First-principles data

| crystal | space group | case | functional | remark | result | observed |
|---|---|---|---|---|---|---|
| half-Heusler HoNiBi | - | (110)-oriented surface, 4.5 Å thick film | CHGNet 0.3.0 (machine-learned potential) | - | specific surface energy 0.58 J/m^2 | - |
| NbSi2C3 | Imm2 | (010) surface, 9.7 Å film | r²SCAN | - | work function φ 5.51 eV | - |
| tetragonal Hf4 N4 Ta1 | I4/m, no. 87 | (001)-oriented surface, 9.1 Å thick film | r²SCAN | - | specific surface energy 1.77 J/m^2 | - |
| vacancy-ordered double perovskite cesium hexachlorozirconate | - | neutral Cs monovacancy, 36-site supercell | DD-PBE0 | - | total spin moment ms of the cell 1 μB; maximum atom-resolved spin moment 0.038 μB | - |
| rhombohedral Hf1 In2 Mg1 O6 | R3, no. 146 | neutral Mg-on-In antisite defect (site 1 of 2), 40-site supercell | GGA-PBEsol | - | total spin moment ms of the cell 1 μB; maximum atom-resolved spin moment 0.093 μB | - |
| orthorhombic Ni2 Si3 Ti3 | Cmcm, no. 63 | neutral Ni monovacancy, relative to the pure elements, supercell of 48 atoms | GGA-PBEsol | - | defect formation energy 1.87 eV | - |
| monoclinic Ir1 Ni1 Y2 | P21/m, no. 11 | (010)-oriented surface, 4.1 Å thick film | GGA-PBEsol | - | specific surface energy 1.52 J/m^2 | - |
| tetragonal Hf3 Zn2 | P4/mmm, no. 123 | (101)-oriented surface, 6.3 Å thick film | optPBE-vdW | doubtful: it includes the strain energy of another functional's geometry | specific surface energy 1.87 J/m^2 | - |
| tetragonal Co4 Fe6 Ni1 Pd1 | P4mm, no. 99 | substitutional Mn on the Co site (next to 5 Co and 8 Fe), 25% Mn substitution | GGA-PBEsol | - | average DOS within approximately ±0.4 eV of the Fermi level 1.058 states/eV per atom; spin polarization ratio near the Fermi energy -37.86 %; total spin moment ms of the cell 22.31 μB; maximum atom-resolved spin moment 2.853 μB | - |
| tetragonal Al2 Ir1 Ti1 | I-4m2, no. 119 | - | r²SCAN | - | E_f -0.73 eV atom⁻¹ | - |
| HfAu2Al | P63/mmc | (10-10) surface, 11.4 Å film | r2SCAN+SOC | - | work function φ 4.24 eV | - |
| orthorhombic Cd5 Se2 Te3 | Imm2, no. 44 | (100)-oriented surface, 9.0 Å thick film | r2SCAN+D4 | - | electron affinity (EA) 3.91 eV | - |
| cubic rubidium fluosilicate (Rb2SiF6) | Fm-3m, no. 225 | (110)-oriented surface, 5.9 Å thick film | r²SCAN | - | average distance from each atom to its closest neighbor 1.956 Å; vertical distance between the film's topmost and bottommost nuclei 5.083 Å; shortest interatomic distance 1.681 Å | - |
| tetragonal Ca1 Ge3 Zn4 | P4/mmm, no. 123 | substitutional Ga on the Ge site (5-fold site), substituted fraction x = 1/12 | HISS | - | average DOS within approximately ±0.4 eV of the Fermi level 0.132 states/eV per atom | - |
| Heusler TiCo2Al | Fm-3m, no. 225 | - | GGA-PBEsol | - | lattice parameter a 5.762 Å | a = 5.846 Å (L21 Heusler, polycrystal, X-ray Debye-Scherrer) |
| tetragonal Ga4 Ge1 Se2 Si1 | I-4, no. 82 | - | MACE-MPA-0 (machine-learned potential) | - | bulk modulus B0 50 GPa | - |